Formula, System, Method, Remark, Result
amorphous InGaZnO_x (In/Ga/Zn molar ratio 2/1/1), "O atom (bonded to 3 In and 1 Zn; 2.78 Å from the defect) at an O vacancy (charge +2; the missing O was bonded to 2 In, 1 Ga and 1 Zn; nearest metals In at 2.1 Å, Zn at 2.4 Å, Ga at 2.4 Å, In at 2.7 Å and In at 3.5 Å)", LAK on r²SCAN geometries, "such values missed their lab check; a learned potential made the glass; the structure isn't a minimum in HSE06; the sign means little, as η is near 1", nuclear quadrupole coupling constant C_Q of ¹⁷O 1.76 MHz
amorphous indium zinc oxide with an atomic In:Zn ratio of 1:5, "O atom (bonded to 5 Zn; to 1 In and 3 Zn without the defect; 3.52 Å from the defect) at interstitial H (charge +1; as a hydroxyl; nearest metals Zn at 2.4 Å, Zn at 2.4 Å, Zn at 2.4 Å, Zn at 2.5 Å and Zn at 2.5 Å)", HSE06 on r²SCAN geometries, such values missed their lab check; a learned potential made the glass, nuclear quadrupole coupling constant C_Q of ¹⁷O -1.60 MHz
low-density non-crystalline InGaZnO4 (mass density 4.75 g/cm³), "O atom (bonded to 1 In, 1 Ga and 1 Zn at 1.85 to 2.04 Å), defect-free, melt-quenched sample 6", r²SCAN with semicore states, such values missed their lab check; a learned potential made the glass, nuclear quadrupole coupling constant C_Q of ¹⁷O 5.31 MHz
amorphous InGaZnO_x (In/Ga/Zn molar ratio 3/1/1), "O atom (bonded to 2 In and 1 Ga; to 3 In and 1 Ga without the defect; 2.72 Å from the defect) at interstitial H (charge -1; as H on metal; nearest metals In at 1.7 Å, In at 2.1 Å, In at 3.1 Å, In at 3.5 Å and Ga at 4.0 Å)", LAK on r²SCAN geometries, such values missed their lab check; a learned potential made the glass; usually not the lowest form at this charge; includes a lasting rearrangement of the glass, nuclear quadrupole coupling constant C_Q of ¹⁷O 2.99 MHz
a-Ga2O3, "O atom (bonded to 3 Ga; 2.65 Å from the defect) at an O vacancy holding one H (charge -1; as H on metal; the missing O was bonded to 3 Ga; nearest metals Ga at 1.5 Å, Ga at 1.7 Å, Ga at 2.2 Å, Ga at 2.9 Å and Ga at 3.4 Å)", HSE06 on r²SCAN geometries, "such values missed their lab check; a learned potential made the glass; metals trap two of the electrons, and in HSE06 such forms are almost never as stable as charge +1; includes a lasting rearrangement of the glass", nuclear quadrupole coupling constant C_Q of ¹⁷O 5.20 MHz
a-In2O3, "O atom (bonded to 3 In; 3.27 Å from the defect) at interstitial H (charge -1; as H on metal; nearest metals In at 1.7 Å, In at 2.0 Å, In at 3.0 Å, In at 3.1 Å and In at 3.1 Å)", r²SCAN, such values missed their lab check; a learned potential made the glass; usually not the lowest form at this charge; includes a lasting rearrangement of the glass, nuclear quadrupole coupling constant C_Q of ¹⁷O 3.75 MHz; electric-field-gradient (EFG) asymmetry η 0.47
amorphous Ga-Zn oxide (Ga:Zn = 1:1), "O atom (bonded to 3 Ga at 1.83 to 2.00 Å), defect-free, quenched sample 1", r²SCAN, such values missed their lab check; a learned potential made the glass, nuclear quadrupole coupling constant C_Q of ¹⁷O 5.73 MHz; electric-field-gradient (EFG) asymmetry η 0.32
amorphous In-Ga-Zn oxide (In:Ga:Zn = 4:1:1), "O atom (bonded to 4 In at 2.06 to 2.28 Å), defect-free, quenched sample 2", HSE06 on r²SCAN geometries, "such values missed their lab check; a learned potential made the glass; the sign means little, as η is near 1", nuclear quadrupole coupling constant C_Q of ¹⁷O 2.56 MHz
amorphous In-Ga-Zn oxide (In:Ga:Zn = 10:1:1), "O atom (bonded to 2 In and 1 Ga at 1.87 to 2.31 Å), defect-free, quenched sample 4", r²SCAN, such values missed their lab check; a learned potential made the glass, nuclear quadrupole coupling constant C_Q of ¹⁷O 4.97 MHz; electric-field-gradient (EFG) asymmetry η 0.50
amorphous InGaZnO_x (In/Ga/Zn molar ratio 3/2/1), "O atom (bonded to 2 In and 1 Ga; 3.30 Å from the defect) at an O vacancy (charge +2; the missing O was bonded to 3 In and 1 Ga; nearest metals In at 2.1 Å, In at 2.5 Å, In at 2.5 Å, Ga at 2.8 Å and Ga at 3.7 Å)", HSE06 on r²SCAN geometries, such values missed their lab check; a learned potential made the glass, nuclear quadrupole coupling constant C_Q of ¹⁷O 6.41 MHz
amorphous InGaZnO_x (In/Ga/Zn molar ratio 4/2/3), "O atom (bonded to 1 In and 3 Zn; 2.46 Å from the defect) at an O vacancy holding two H (charge +2; as one H on metal and a hydroxyl; the missing O was bonded to 3 In; nearest metals In at 2.1 Å, In at 2.5 Å, Zn at 2.8 Å, In at 2.9 Å and Zn at 3.4 Å)", HSE06 on r²SCAN geometries, such values missed their lab check; a learned potential made the glass, nuclear quadrupole coupling constant C_Q of ¹⁷O 3.63 MHz
amorphous indium gallium oxide with an atomic In:Ga ratio of 1:1, "O atom (bonded to 3 Ga at 1.81 to 2.04 Å), defect-free, melt-quenched sample 3", LAK on r²SCAN geometries, such values missed their lab check; a learned potential made the glass, nuclear quadrupole coupling constant C_Q of ¹⁷O 5.42 MHz